DFT results

With PBEsol ΔSCF on r2SCAN+rVV10 geometries, we obtain for a Co atom (in C10H9Co2O4; bonded to 3 C and Co, and to 2 Ir of the surface; one of 2 alike) of reacted dicobalt hexacarbonyl tert-butylacetylene (split into C10H9Co2O4 (on Ir), 2 × CO (on Ir) and H (on Ir)) on bare Ir(111) (coverage 0.63 per nm²) (remark: its lab check passed, but had no case like this; its calibration, in a metal, may not carry over; other products may be lower; less sure for a transition metal in a compound) a core-level Co 2p3/2 binding energy (from the Fermi level, calibrated to one measured line) of 778.73 eV. Calculations on a C atom (in a molecule with no bond to the surface; bonded to 3 H and N; one of 8 alike) of intact adsorbed Zr(NMe2)4 on NH2/NH-terminated β-Si3N4(0001) with 6.0 NH2 nm⁻² and 6.0 NH nm⁻² (surface coverage 0.67 nm⁻²) with PBEsol ΔSCF on r2SCAN+rVV10 geometries (remark: its lab check passed, but had no case like this) yield a core-level C 1s binding energy (from the vacuum level of the adsorbate-free surface, calibrated to one measured line) of 289.83 eV. With r2SCAN-D4/SMD//B3LYP-D4, we obtain for attack of H2O2 on the oxidized hafnium nitride surface model HfF3-NH2 in water that cleaves Hf–N and leaves O–O intact (3 additional explicit water molecules, 1 M etchant, pathway in which the metal first binds the incoming group) (remark: this method missed its lab check; the metal has fewer neighbors than in many solids, so may react far more easily than its film; the metal may hold too few waters; ωB97M-V's barriers on metals are below measured ones) a Gibbs energy barrier at 25 °C (largest rise from the reactants or any minimum reached first) of 44.9 kJ/mol and a log10 of the Eyring rate per bond in s⁻¹ (25 °C, 1 mol/L of etchant) of 4.9. With r2SCAN+rVV10//rev-vdW-DF2, we obtain for the reaction Ru(EtCp)2* → Ru(cyclo[C(CH2CH2)CHCHCHCH])(EtCp)* + H* on Al/Ru-terminated RuAl(110) (remark: the same calculation in rev-vdW-DF2 missed its lab check; the slab's lower magnetic state isn't used) an activation barrier from the adsorbed reactant of 0.69 eV and an energy of the transition state relative to the gas-phase reactant of -0.82 eV. Calculations on the gas-phase ligand exchange TaHF4 + SiH4 → TaH2F3 + SiH3F with ωB97M-V//ωB97X-D3(BJ) (remark: not checked against measurements) yield a reaction enthalpy at 298 K of 61.9 kJ/mol, a Gibbs energy of reaction at 100 °C and 1 bar of 56.7 kJ/mol, a Gibbs energy of reaction at 200 °C and 1 bar of 55.5 kJ/mol, a Gibbs energy of reaction at 300 °C and 1 bar of 54.2 kJ/mol and a Gibbs energy of reaction at 400 °C and 1 bar of 53.0 kJ/mol. Calculations on the encounter complex of TaBr5 and (CH3)3CNH2 in the gas-phase protolysis yielding Ta((CH3)3CNH)Br4 and HBr (calculated as a singlet) with r2SCAN-D4//ωB97X-D3(BJ) (remark: not checked against measurements) yield an enthalpy at 298 K relative to the separated reactants of -110.1 kJ/mol. With r2SCAN+rVV10//rev-vdW-DF2, we obtain for Mo((CH3)3CN)2Cl2* → Mo((CH3)3CN)Cl2* + (CH3)3CN* over Mo(110) at 24.0 preadsorbed B per nm² (supercell area of 1.75 nm²) (remark: the same calculation in rev-vdW-DF2 missed its lab check on clean surfaces' barriers; the barrier may be far too high, as the path may not begin at the reactant's lowest pose; the search may have missed a lower arrangement of the layer) an energy of the transition state relative to the gas-phase reactant of -1.19 eV. Calculations on the reaction Rh(C2H4)2(acac)* → Rh(CH3C(O)CHC(CH2)O)(C2H4)2* + H* on Rh(211) precovered with 5.6 CH3 per nm² (1.78 nm² cell, acac: acetylacetonate) with rev-vdW-DF2 (remark: this method missed its lab check on clean surfaces' barriers) yield an activation barrier from the adsorbed reactant of 0.65 eV and an energy of the transition state relative to the gas-phase reactant of -0.30 eV. Calculations on aluminum substituting for lanthanum next to nitrogen substituting for oxygen in hexagonal lanthanum(III) oxide [P-3m1, #164] (charge 0, spin 1/2, on the O site with 6 La at a mean 2.73 Å, about Cs symmetry, nucleus: O with 4 La at 2.36 to 2.48 Å, 4.75 Å from the atom with the most spin) with HSE06 (remark: this charge is never the stable one) yield a principal ¹⁷O hyperfine value (smallest in size) of -5.79 MHz, a principal ¹⁷O hyperfine value (middle in size) of -5.83 MHz, a principal ¹⁷O hyperfine value (largest in size) of -15.2 MHz and a core-polarization part of the isotropic ¹⁷O hyperfine coupling of 2.53 MHz. Calculations on Pt(MeCp)Me3 adsorbed on aminated monoclinic HfO2(001), with 3.8 bridging NH2 and 3.8 bridging OH per nm² (intact molecule, surface coverage 0.95 nm^-2) with r2SCAN+rVV10 (remark: the surface is metastable, as it has a lower form) yield a shortest nonbonded distance from adsorbate H to surface Hf of 3.02 Å and a largest change in Pt-C bond length on adsorption of 0.040 Å. With PBEsol, we obtain for Pca2₁ HfO2 with Sc on 6.25% and P on 6.25% of the cation sites (fully relaxed, one Hf28Sc2P2O64 SQS, lowest unconstrained polarization switching pathway found for 32 f.u.) (remark: not checked against measurements; the path passes a structure below both polar states; its saddle is one of uniform reversal) a switching barrier of 20.6 meV per formula unit. With LAK on r2SCAN geometries, we obtain for a Zn atom (bonded to 4 O; 3.72 Å from the defect) at an O vacancy holding one H (charge -1; as H on metal; the missing O was bonded to 3 In and 1 Zn; nearest metals Zn at 2.1 Å, In at 2.3 Å, In at 2.5 Å, In at 2.5 Å and In at 2.8 Å) in amorphous InGaZnO4 with a low mass density of 5.53 g cm⁻³ (remark: such values missed their lab check; a learned potential made the glass; it may ionize in a larger cell; metals trap two of the electrons, and in HSE06 such forms are almost never as stable as charge +1) a quadrupole coupling C_Q of ⁶⁷Zn of -28.2 MHz. Calculations on diamond(111), with one H on each top C atom, after adsorbing 2.3 HF per nm² (0.88 nm² supercell) with r2SCAN+rVV10 (remark: a rebuilt layer, which a real surface needn't reach) yield a mean Bader charge before the modification (surface C bonded to 1 F of the added atoms) of 0.02 e, a mean Bader charge after the modification (surface C bonded to 1 F of the added atoms) of 0.34 e, a mean length of the intact back bonds to C before the modification (surface C bonded to 1 F of the added atoms) of 1.532 Å and a mean length of the intact back bonds to C after the modification (surface C bonded to 1 F of the added atoms) of 1.575 Å. Calculations on Ta on Zr's site next to Y on Zr's site in monoclinic ZrO2 [P21/c] (charge +1, spin 1/2, about C1 symmetry, nucleus: O with 3 Zr at 2.06 to 2.16 Å, 2.69 Å from the atom with the most spin) with r2SCAN on HSE06 geometries yield a quadrupole coupling eQVzz/h of ¹⁷O of -0.66 MHz and a net spin on the atom (in its Voronoi cell) of 0.044 electrons. Calculations on F on O's site next to Y on Zr's site in HfZrO4 [Pc] (polar orthorhombic phase, Hf and Zr in alternate (001) planes, charge +1, spin 1/2, on the O site with 1 Hf and 2 Zr at a mean 2.11 Å, about C1 symmetry, nucleus: O with 2 Hf at 2.12 to 2.17 Å, 1 Y at 2.37 Å and 1 O at 2.39 Å, with the most spin) with PBEsol on HSE06 geometries (remark: a lower, rearranged state exists) yield an isotropic ¹⁷O hyperfine coupling a of -25.1 MHz, an axial ¹⁷O hyperfine coupling b (A∥ = a + 2b) of -71.4 MHz, a quadrupole coupling eQVzz/h of ¹⁷O of -7.07 MHz and a net spin on the atom (in its Voronoi cell) of 0.472 electrons. Calculations on one impact of a neutral 15 eV Ar atom on uncovered amorphous Al2O3 surface (impinging along the normal, 0.1 Å from the highest Al atom, its line 0.10 Å from an Al 0.5 Å down from the top and 1.69 Å from an O at the top, 0 K slab, depth counted downward from the host's highest atom, negative above it) with r2SCAN molecular dynamics (remark: the total energy wasn't well conserved; one trajectory, not a mean; a learned potential made the glass) yield a gain in potential energy (at 1.3 fs) of -0.03 eV, a gain in potential energy (at 8.9 fs) of -0.03 eV, a gain in potential energy (at 16.6 fs) of 0.21 eV, a gain in potential energy (at 24.4 fs) of 2.26 eV, a gain in potential energy (at 31.7 fs) of 8.42 eV and a gain in potential energy (at 41 fs) of 4.66 eV. Calculations on cerium substituting for yttrium in YAG (yttrium aluminium garnet) [Ia-3d, #230] with DD-RSH-CAM (remark: a further charge may be stable; not checked against measurements) yield a highest stable charge of 1 e. Calculations on rock salt AlN with Li on 8.33% of the cation sites and Ta on 8.33% of the cation sites (stress-free, one quasi-random Al40Li4Ta4N48 cell) with r2SCAN+rVV10 (remark: this method missed its lab check) yield an energy relative to the wurtzite phase of 98.9 meV per formula unit. With PBE0-D3(BJ)//ωB97X-D3(BJ), we obtain for gas-phase homolytic dissociation of MoO2Cl2(thf) into MoOCl2(thf) and an O atom (thf: tetrahydrofuran) (remark: not checked against measurements; a ground state's spin is unsure) a bond dissociation energy at 0 K of 5.38 eV. With HSE06, we obtain for a regular Ge-Ge bond with added F near the interface of nitrided GeO2 on Ge(001) (1.1 Å into the Ge from interface 2) (remark: one site in one model; not checked against measurements) a passivation reaction energy (negative if exothermic) exchanging atoms with F2 molecules (Fermi level at mid-gap of Ge) of -2.30 eV and a passivation reaction energy (negative if exothermic) from HF, releasing 1/2 H2 (Fermi level at mid-gap of Ge) of 0.61 eV. With r2SCAN with HSE06 band edges, we obtain for Nb on Mg's site in MgZn3Se4 [P-43m] (an ordered alloy) (remark: less sure for a partly filled d or f shell; an unsure finite-size correction; the host's gap may be too narrow) a transition level above valence band (+3/+2) of 0.32 eV and a transition level below conduction band (+3/+2) of 2.32 eV. Calculations on Ba-W co-doped m-Hf0.5Zr0.5O2 (P21/c), 3.12 cat% Ba and 3.12 cat% W (σ = 0, single SQS configuration, Hf15Zr15BaWO64) with r2SCAN (remark: not checked against measurements) yield an energy relative to the polar Pca21 phase of -39.8 meV per formula unit. With r2SCAN, we obtain for a free-standing 3.08 nm thick (001) film of diplatinum silicide (Pt2Si) [I4/mmm, #139] (21 atomic layers, Si-terminated on both sides, T = 300 K, transport along [010], projected onto atomic spheres) a share of the ballistic conductance carried by surface states (over 75% of their weight within 5 Å of the surface) of 0.0 %. With B3LYP-D4/C-PCM, we obtain for TS2 for cleavage of the Si–N bond of Si(NH2)2(OH)–NHSiH3 (silicon nitride cluster model) by aqueous HF (6 further explicit waters, etchant at 1 mol/L, associative path; at this point: H transfer) a Si-N distance (bond to the leaving group) of 1.738 Å and a magnitude of the imaginary frequency of 626 cm-1. With HISS, we obtain for an N vacancy near the interface of Si3N4 on the polar faces of Al0.25Ga0.75N (5.8 Å into the Al0.25Ga0.75N from interface 2, the N face, (000-1), of Al0.25Ga0.75N against Si3N4, total charge +2, reaction: H in the N vacancy → the vacancy + H on a nearby anion) (remark: one path at one site in one model; not checked against measurements) a forward barrier of 2.51 eV. With r2SCAN ΔSCF on r2SCAN+rVV10 geometries, we obtain for an Al atom (bonded to N, and to 3 Ru of the surface) of intact adsorbed AlH3(NMe3) on pristine ruthenium (0001) substrate (surface coverage 0.99 nm⁻²) (remark: not checked against measurements) a core-level Al 2p3/2 binding-energy shift (relative to Al bonded to 3 H and N in gaseous AlH3(NMe3), after adding the adsorbate-free surface's work function) of -0.18 eV, an initial-state part of the Al 2p3/2 shift (relative to Al bonded to 3 H and N in gaseous AlH3(NMe3), after adding the adsorbate-free surface's work function) of 2.80 eV and a final-state (screening) part of the Al 2p3/2 shift (relative to Al bonded to 3 H and N in gaseous AlH3(NMe3), after adding the adsorbate-free surface's work function) of -2.98 eV. Calculations on Sc on Si's site next to a vacancy of C in 4H-SiC [P63mc] (on the hexagonal site of C and the quasi-cubic site of Si, net spin 0 μB at charge +1 and 1 μB at charge 0) with r2SCAN (remark: from an extrapolated curve; such barriers missed their lab check, and real ones can be far lower) yield a classical capture barrier from the configuration-coordinate curves (electron capture at charge +1) of 0.68 eV. Calculations on a free-standing (111) slab of polar orthorhombic (Pca21) HfO2 with 6 cation layers (bulk polarization along c, 1×2 supercell (90 Å²) containing 2 La in place of Hf in the central layers and 1 O vacancy, with 2 OH⁻ bound to the positive termination and as many H⁺ to the negative) with r2SCAN+rVV10 (remark: not checked against measurements) yield a solution energy (taking up hexagonal La2O3 and giving off monoclinic HfO2) of 0.797 eV per La. With PW6B95-D3(BJ)//ωB97X-D3(BJ) (ωB97X-V for some structures), we obtain for the silyl-transfer reaction WOF4 + SiHCl3 → WO(SiCl3)F3 + HF in the gas phase (remark: not checked against measurements) an activation enthalpy at 298 K (from separated reactants, singlet path) of 201.6 kJ/mol. Calculations on Si on Hf's site near the interface of monoclinic HfO2(001) on amorphous SiO2 (distance from interface 1 into m-HfO2: 1.3 Å, site bonded to 7 oxygen atoms) with HSE06 (remark: one site in one model; this method missed its lab check) yield an isotropic O-17 hyperfine coupling of the atom with the most spin (charge state +1) of -61.0 MHz. With r2SCAN, we obtain for an In atom (bonded to 5 O at 2.04 to 2.30 Å) in amorphous In-Ga-Zn-O (In:Ga:Zn = 2:1:3) (sample 7, generated by quenching, no defect introduced) (remark: such values missed their lab check, which had only other elements; a learned potential made the glass) a quadrupole coupling C_Q of ¹¹⁵In of 396 MHz and a field-gradient asymmetry η of 0.38. With PBEsol ΔSCF on r2SCAN+rVV10 geometries, we obtain for a Zn atom (bonded to 2 C, and to 2 Cu of the surface) of intact adsorbed ZnEt2 on pristine copper (111) substrate (surface coverage 0.67 nm⁻²) (remark: not checked against measurements; at best metastable, as a reacted form is lower) a core-level Zn 2p3/2 binding-energy shift (relative to Zn bonded to 2 C in gaseous ZnEt2, after adding the adsorbate-free surface's work function) of -2.29 eV.